LDA+SOC run on La₃S₄ in #65 finished: mean density of states in a window of roughly ±0.2 eV centred on EF = 0.335 states/eV per atom